Calculated properties

| formula | space group | case | functional | remark | result |
|---|---|---|---|---|---|
| ordered W0.5Mo0.5C | Imm2, No. 44 | (100) face, 5.8 Å thick film | r2SCAN+rVV10 | - | density of states within about 0.2 eV of the Fermi level 0.512 states/eV per atom |
| Hf4NbC5 | R-3m, No. 166 | B on the C site (BC) (site 3 of 3), 1 out of 20 | SevenNet-0 (machine-learned potential) | - | substitution energy 0.50 eV |
| ZrS2I2 | P-1, No. 2 | neutral S vacancy (VS) (site 1 of 2), calculated in a cell of 30 atoms | r2SCAN+rVV10 | - | calculated widest gap near the Fermi level 1.480 eV; calculated gap between filled and empty levels 1.480 eV |
| Mg3SSe2 | Immm, No. 71 | (100) face, 5.7 Å thick film | EV93 | - | electron affinity 3.63 eV |
| SrV2O5 | P2_1/m, No. 11 | neutral vanadium vacancy (Vac_V), calculated in a cell of 32 atoms | PBEsol+U | doubtful: the run may have ended in a false, metastable or unconverged electronic or spin state | net spin moment of the cell 1 μB; largest spin moment on one atom 0.694 μB |
| MnIr8 | I4/mmm, No. 139 | neutral N interstitial (N_i), in the manganese-rich limit, using a cell of 27 atoms | HSE06 | doubtful: it includes the strain energy of another functional's geometry | formation energy 3.14 eV |
| ScCr6Ge6 | P6/mmm, No. 191 | (10-11) face, 3.8 Å thick film | LDA | doubtful: the cells may be in different spin or electronic states, so their differences needn't come from the stated change | density of states within about 0.2 eV of the Fermi level 0.576 states/eV per atom |
| KNCO | R3m, No. 160 | (11-20) face, 12.5 Å thick film | PBEsol | - | electron affinity 1.35 eV |